First-principles data

1. Ca3La3AlGa2Si3 (space group No. 5): TASK calculated energy gap 0.00 eV